DFT results

With RPBE//r2SCAN+rVV10, we obtain for the etch step *RuCl2 + *Cl → RuCl3(g) (the Ru is an adatom, and takes Cl from the terrace) on Ru(0001) with 4.0×10¹⁴ cm⁻² Cl adsorbed on the terrace (simulation cell with a 1.01 nm² cross-section parallel to the surface) (remark: not checked against measurements; other bonds change too) a reaction energy (to the adsorbed products, before desorption) of 0.43 eV.